Simulation summary

intermetallic Mg$_{2}$AuAg(110) [Fm-3m], thickness t = 4.6 Å; r²SCAN+SOC (remark: doubtful); density of states within about 0.2 eV of the Fermi level: 0.500 states/eV per atom
Ca5Pt2 [C2/c], (001) surface, 7.5 Å film; DFT-PBEsol; density of states within about 0.2 eV of the Fermi level: 0.534 states/eV per atom
Pd5Au2Zn2 [C2/m], (001) surface, 11.3 Å film; DFT-HSE06; density of states within about 0.2 eV of the Fermi level: 0.307 states/eV per atom
niobium vanadium germanide (Nb$_{4}$VGe$_{3}$) [I4/mcm], (101) slab, thickness t = 11.2 Å; HSE12s; density of states within about 0.2 eV of the Fermi level: 0.415 states/eV per atom
intermetallic Ca$_{2}$AuGa(110) [P4/mmm], thickness t = 7.6 Å; DFT (LDA); density of states within about 0.2 eV of the Fermi level: 0.708 states/eV per atom
hafnium aluminum phosphide (Hf$_{4}$AlP) [I422], (100) slab, thickness t = 13.1 Å; DFT-r2SCAN; density of states within about 0.2 eV of the Fermi level: 0.519 states/eV per atom
CN, (010) film, about 11 Å thick, with Ge for the outermost C; DFT-r2SCAN; density of states within about 0.2 eV of the Fermi level: 0.161 states/eV per atom
zirconium tantalum sulfide (Zr$_{3}$TaS$_{8}$) [R-3m], 2D form, thickness of 3 layers; r²SCAN+D3(BJ)-ATM; density of states within about 0.2 eV of the Fermi level: 0.352 states/eV per atom
intermetallic Ti$_{2}$Co(101) [I4/mmm], thickness t = 11.3 Å; BEEF-vdW; density of states within about 0.2 eV of the Fermi level: 1.014 states/eV per atom; spin polarisation near the Fermi level: 0.84 %; largest spin moment on one atom: 0.365 μB
intermetallic Mg$_{7}$InSn$_{2}$(100) [I4/mmm], thickness t = 4.8 Å; DFT-r2SCAN; density of states within about 0.2 eV of the Fermi level: 0.478 states/eV per atom
Cu$_{2}$SiTe$_{3}$(100) [Imm2], thickness t = 8.4 Å; r²SCAN+SOC; density of states within about 0.2 eV of the Fermi level: 0.162 states/eV per atom
intermetallic HfTiBi(100) [Pnma], thickness t = 10.9 Å; DFT-PBEsol; density of states within about 0.2 eV of the Fermi level: 0.963 states/eV per atom
zirconium zinc nitride (Zr$_{3}$ZnN) [Cmcm], (110) slab, thickness t = 6.4 Å; DFT-HSE06; density of states within about 0.2 eV of the Fermi level: 0.765 states/eV per atom
zirconium cobalt phosphide (ZrCo$_{2}$P$_{2}$) [P-3m1], (11-20) slab, thickness t = 7.3 Å; MS-PBEl; density of states within about 0.2 eV of the Fermi level: 0.859 states/eV per atom
molybdenum phosphide (MoP$_{2}$) [Cmc2$_{1}$], (100) slab, thickness t = 9.4 Å; DFT-PBEsol; density of states within about 0.2 eV of the Fermi level: 0.606 states/eV per atom
intermetallic V$_{2}$W$_{7}$ [P-3m1]; optB88-vdW; density of states within about 0.2 eV of the Fermi level: 0.392 states/eV per atom
V2Mo3Cr4 [P-3m1], (10-10) surface, 14.5 Å film; DFT (LDA); density of states within about 0.2 eV of the Fermi level: 0.719 states/eV per atom
intermetallic V$_{7}$Mo$_{2}$(100) [C2/m], thickness t = 17.9 Å; r²SCAN+D3(BJ)-ATM; density of states within about 0.2 eV of the Fermi level: 1.237 states/eV per atom
intermetallic Nb$_{3}$WMo$_{2}$, thin film exposing the (010) face, ~8 Å thick ({100} of the parent tetragonal lattice); DFT-HSE06; density of states within about 0.2 eV of the Fermi level: 0.777 states/eV per atom
intermetallic WRuNi$_{2}$(100) [I-4m2], thickness t = 7.4 Å; HSE03; density of states within about 0.2 eV of the Fermi level: 0.709 states/eV per atom
Sc4AuSe3 [P2/c], (010) surface, 7.7 Å film; optB88-vdW; density of states within about 0.2 eV of the Fermi level: 1.074 states/eV per atom
hafnium cobalt germanide (HfCoGe) [Pnma], (100) slab, thickness t = 16.0 Å; DFT (LDA); density of states within about 0.2 eV of the Fermi level: 0.730 states/eV per atom
intermetallic Rh$_{3}$Cu(11-20) [P-6m2], thickness t = 8.0 Å; r²SCAN+SOC; density of states within about 0.2 eV of the Fermi level: 1.341 states/eV per atom
Au$_{2}$SiTe$_{4}$(101) [I-42m], thickness t = 15.6 Å; DFT-r2SCAN; density of states within about 0.2 eV of the Fermi level: 0.588 states/eV per atom
TiRu3P2 [Pmc21], (010) surface, 13.6 Å film; DFT-r2SCAN (remark: doubtful: the average over energy may be far from the value at the Fermi level itself, and can even change the other way); density of states within about 0.2 eV of the Fermi level: 0.424 states/eV per atom
BaNi2Ge [P63/mmc], (10-10) surface, 10.7 Å film; DFT-r2SCAN (remark: doubtful); density of states within about 0.2 eV of the Fermi level: 0.684 states/eV per atom
intermetallic AuZn$_{2}$Ga, thin film exposing the (110) face, about 7 Å thick, with nickel in place of the outermost gold; WC (remark: doubtful); density of states within about 0.2 eV of the Fermi level: 0.449 states/eV per atom
intermetallic Ca$_{3}$Mg$_{4}$(0001) [P6$_{3}$/m], thickness t = 13.6 Å; DFT-r2SCAN; density of states within about 0.2 eV of the Fermi level: 0.774 states/eV per atom
intermetallic Pd$_{8}$Al, thin film exposing the (001) face, about 8 Å thick, with gallium in place of the outermost aluminum; DFT-PBEsol; density of states within about 0.2 eV of the Fermi level: 1.232 states/eV per atom
manganese iron arsenide (MnFeAs) [F-43m], (110) slab, thickness t = 9.6 Å; DFT-r2SCAN (remark: doubtful); density of states within about 0.2 eV of the Fermi level: 0.526 states/eV per atom; spin polarisation near the Fermi level: 30.75 %; largest spin moment on one atom: 4.035 μB
NbSi2C3 [Imm2], (010) surface, 9.7 Å film; DFT-r2SCAN; density of states within about 0.2 eV of the Fermi level: 0.252 states/eV per atom
intermetallic Mg$_{3}$PtPd [Cmcm]; rev-vdW-DF2; density of states within about 0.2 eV of the Fermi level: 0.360 states/eV per atom